According to rev-vdW-DF2, ordered PdSe0.5S1.5 in Pc (remark: doubtful: it relaxed to a cell whose proportions differ from the given one's by over 8%) has a volume of 18.8 Å³ per atom. At the DFT-PBEsol level, a nanosheet of ordered Mo0.5W0.5Se2 shows a lattice constant a of 3.267 Å, a mean distance to the nearest neighbour of 2.517 Å, a height between the outermost atoms of 3.338 Å, a mean distance from Mo to its 6 nearest neighbours of 2.517 Å and a mean distance from W to its 6 nearest neighbours of 2.520 Å. At the PET-MAD-S 1.6 (machine-learned potential) level, a nanosheet of Ge2Sc2Se5 in P-3m1 (thickness 1 layer) (remark: doubtful: it includes the strain energy of another functional's geometry) shows a formation energy of -1.10 eV per atom. According to rev-vdW-DF2, BiSb3Sn2Te8 in Pm has a lattice constant a of 7.609 Å, a lattice constant b of 4.383 Å, a lattice constant c of 14.10 Å, a density of 6.578 g/cm³, a mean distance to the nearest neighbour of 3.079 Å and a β of the conventional cell of 100.4 °. At the rev-vdW-DF2 level, CGe in P-6m2 shows a lattice constant a of 3.234 Å, a lattice constant c of 6.981 Å, a density of 4.446 g/cm³, a mean distance to the nearest neighbour of 1.867 Å and a mean spacing of the layers of 3.490 Å. According to HSEsol, AsO14Sb3Si2 in P3 (remark: doubtful: it includes the strain energy of another functional's geometry) has an energy of mixing from SiSb2O7 and SiAs2O7 in the P63/m structure of 9.574 meV/atom. At the PET-OMat-S (machine-learned potential) level, the neutral Pt vacancy in L12 CdPt3 (Pt-rich environment, 32 atoms per supercell) shows a formation energy of 0.98 eV. At the SevenNet-l3i5 (machine-learned potential) level, the (001) MgO2Sr surface in Pnma (16.3 Å thick film) shows a surface energy of 0.99 J/m². At the PET-MAD-S 1.6 (machine-learned potential) level, ordered PbS0.6Te0.4 in R-3m shows a shear modulus (Hill average) of 24.23 GPa, a Young's modulus (Hill average) of 62.30 GPa, an elastic constant C11 of 79.57 GPa, an elastic constant C12 of 27.64 GPa, an elastic constant C13 of 38.74 GPa and an elastic constant C33 of 66.77 GPa. According to optB86b-vdW, a nanosheet of BiSSbTe2 in R3m (2-layer-thick film) (remark: doubtful) has an ionization potential of 4.65 eV. According to DFT (r2SCAN), the (100) surface of Ni3Sn in Pmmn (6.3 Å film) (remark: doubtful) has a density of states within about 0.2 eV of the Fermi level of 1.091 states/eV per atom. At the DFT-PBEsol level, the (110) PbSn4Te5 surface in I4/mmm (6.4 Å thick film) shows an electron affinity of 3.49 eV. According to DFT (r2SCAN), ordered Hf0.2Zr0.4Ti0.4N in Cm has a lattice constant a of 10.45 Å, a lattice constant b of 3.153 Å and a lattice constant c of 7.713 Å. According to DFT-PBEsol, the (0001) Co2Ru surface in P-3m1 (12.2 Å thick film) (remark: not the ground state) has a mean distance to the nearest neighbour of 2.473 Å, a distance between the film's outermost nuclei of 10.18 Å and a shortest distance between two atoms of 2.418 Å. At the DFT-PBEsol level, the (110) Fe3Si surface in Fm-3m (5.9 Å thick film) shows a mean distance to the nearest neighbour of 2.391 Å, a distance between the film's outermost nuclei of 3.988 Å and a shortest distance between two atoms of 2.377 Å. At the DFT-PBE level, the (110) Heusler Au2InLu surface (9.8 Å thick film) shows a work function of 4.11 eV.